DFT results

In the lab, SnO (P4/nmm) shows an electron affinity of 3.8 eV (printed film about 4 nm thick, UPS). With optB88-vdW, we obtain for a free-standing 2D crystal of α-stannous oxide (2L) an electron affinity (EA) of 3.46 eV. Calculations on the neutral point defect V_O in O3-sodium cobalt oxide [R-3m] (28 atoms/cell) with hybrid DFT (HSE06) yield a calculated max. energy gap near EF of 2.501 eV and a calculated highest occupied to lowest unoccupied eigenvalue gap of 2.501 eV. Calculations on the point defect Zr_Ta (site 2 of 2) in Ta4VC5 [R-3m] (sublattice concentration 1/16) with DFT-PBEsol yield an electronic density of states near the Fermi level (within about 0.4 eV) of 0.359 states/eV per atom. With HSE06@PBE, we obtain for the point defect Na_K in α-potassium hydrogen fluoride (sublattice concentration 1/8) a calculated max. energy gap near EF of 9.428 eV and a calculated highest occupied to lowest unoccupied eigenvalue gap of 9.428 eV. Calculations on the AuCd (11-20) surface [R-3m] (thickness t = 9.0 Å) with DFT-PBEsol yield a calculated E_gap of 0.00 eV. Calculations on InGaSeTe [Cm] with DFT (LDA) yield a V/N of 25.4 Å³ per atom. Calculations on the neutral point defect V_S in HfSnSSe3 [P3m1] (24-atom supercell, elemental reference states) with SevenNet-0+D3(BJ) (machine-learned potential) yield a ΔEf of 3.58 eV. Calculations on As substituting for Sb (next to 3 Al and 1 Ga) in InGa2AlSb4 [P3m1] (1 in 16) with DFT-PBE yield a lattice parameter along the a axis of 4.440 angstrom, a c-axis lattice parameter of 14.62 angstrom, an avg. dopant–NN distance (4 neighbors) of 2.573 angstrom and a relative change in mean atomic volume of -1.480 %.